formula  space group  system  functional  remark  result  experimental value
B2TeSeS2  #2  -  PET-MAD-S 1.6+D3(BJ) (machine-learned potential)  -  heat of formation -0.25 eV atom⁻¹  -
Nb3WMo2(100) surface  #65  thickness t = 9.0 Å  MACE-MPA-0 (machine-learned potential)  doubtful: the cells may differ in a second way, such as a distortion that only some of them made, so their differences needn't come from the stated change  E_surf 2.59 J/m²  -
Pd8AuIn2  #12  -  SG4  -  D(E) averaged from about 0.4 eV below to about 0.4 eV above EF 0.688 states/eV per atom  -
La2Zr2GeO9  C2/m  neutral Ge-on-Zr antisite (site 1 of 2), 28-atom cell  LDA  -  calculated widest band gap in the vicinity of the Fermi level 3.305 eV; calculated occupied-unoccupied gap 3.305 eV  -
Sc2ZnAl2  #127  Ga_Al, 1 out of 16  r2SCAN  -  a-axis lattice constant 6.569 Å; unit-cell parameter c 4.400 Å; mean distance between the dopant and its 9 nearest neighbours 2.790 Å; change in cell volume per atom -0.242 %  -
ScAl2  #194  -  HISS  -  D(E) averaged from about 0.4 eV below to about 0.4 eV above EF 0.442 states/eV per atom  -
WMoSe3Te  #164  -  vdW-DF2  -  calculated widest band gap in the vicinity of the Fermi level 0.550 eV; calculated occupied-unoccupied gap 0.550 eV  -
Ba3ZrCr2O9  P-3m1  -  r2SCAN  -  a-axis lattice constant 5.658 Å; unit-cell parameter c 6.944 Å  -
Ga2TeS  -  neutral S vacancy in a sheet, 32-atom cell, from the pure elements  r2SCAN  -  E_form 3.04 eV  -
tetragonal triuranium silicide(101) surface  -  thickness t = 7.3 Å  r2SCAN+SOC  -  calculated E_gap 0.00 eV  bulk U3Si (I4/mcm): band gap = 0 eV (metallic, no gap)
HfZr4C2N3  #107  Ta_Zr (site 3 of 4), 1 out of 20  PBEsol  -  ΔE_sub 0.50 eV  -
PdCu2In  P4/mmm  -  LDA  -  D(E) averaged from about 0.4 eV below to about 0.4 eV above EF 0.366 states/eV per atom  -
HfNiGa(10-10) surface  #189  thickness t = 11.8 Å  SG4  doubtful: it includes the strain energy of another functional's geometry  E_surf 2.52 J/m²  -
gamma-pentaniobium trisilicide  -  Mn_Nb (8-fold site), 1 out of 20  MS-PBEl  doubtful: it includes the strain energy of another functional's geometry  ΔE_sub 0.59 eV  -
MgSc5Cu4Ni2  #8  -  r2SCAN  -  avg. distance from Cu to its 14 NNs 2.951 Å; avg. distance from Ni to its 14 NNs 2.946 Å  -
Pt3TeS4Se  -  sheet  r2SCAN  doubtful  VBM depth below vacuum 5.69 eV  -
La3Zn2(001) surface  #139  thickness t = 9.5 Å  vdW-DF3-opt2  -  D(E) averaged from about 0.2 eV below to about 0.2 eV above EF 1.066 states/eV per atom  -
RuCoCu  -  (10-10) slab, thickness ≈ 9 Å, Pt substituted for the outermost Cu  HISS  doubtful  vacuum work function 4.64 eV  -
V5Se2S2  #12  neutral Vac_V (next to 2 S, 2 Se and 8 V), 27-atom host supercell, chemical potentials taken from the elemental phases  LDA  doubtful: it includes the strain energy of another functional's geometry  E_form 1.96 eV  -
Sr8MgIn2(001) surface  #71  thickness t = 16.1 Å  PBEsol  -  vacuum work function 2.90 eV  -
CoNi2Cu  #123  -  EAM (force field)  -  lowest Γ-point phonon frequency excluding acoustic modes (imaginary reported as negative) 142.0 cm⁻¹  -
FePtPdCu  I-4m2  neutral Pd-on-Pt antisite, 32-atom cell, from the pure elements  r2SCAN  -  E_form 0.35 eV  -
Y5Ag  #123  -  PBEsol  -  D(E) averaged from about 0.2 eV below to about 0.2 eV above EF 1.442 states/eV per atom  -
MgAuF5  #2  Fe_Mg, 1 out of 4  r2SCAN  -  net spin magnetization integrated over the cell 4 μB; maximum site-projected spin moment 4.074 μB  -
NbCo5  #216  -  PBEsol+SOC  -  D(E) averaged from about 0.4 eV below to about 0.4 eV above EF 1.450 states/eV per atom; maximum site-projected spin moment 1.578 μB; maximum absolute local orbital moment 0.089 μB  -
K2CdSiTe4  -  (100) slab, thickness ≈ 13 Å, indices referred to the ordered cell, Se substituted for the outermost Te  LDA  -  conduction band minimum below the vacuum level 3.78 eV  -
VPtSe3Te  #6  atomically thin sheet, 1L nanosheet  TM  doubtful: it includes the strain energy of another functional's geometry  heat of formation -0.46 eV atom⁻¹  -
Ba3GeO  Pnma  (100) surface, 7.5 Å film  PBEsol  -  VBM depth below vacuum 1.85 eV  -
NbW3Mo8(010) surface  #65  thickness t = 14.1 Å  vdW-DF  -  vacuum work function 3.68 eV  -
Ca2MgPAs  #36  -  OFR2  doubtful: it includes the strain energy of another functional's geometry  heat of formation -1.15 eV atom⁻¹  -
SrCa3Zn8  P3m1  -  PBEsol  -  D(E) averaged from about 0.4 eV below to about 0.4 eV above EF 0.474 states/eV per atom  -
HfPdGe  #157  Ga_Ge (next to 6 Hf and 3 Pd), 1 out of 9  optPBE-vdW  doubtful: it includes the strain energy of another functional's geometry  ΔE_sub 0.43 eV  -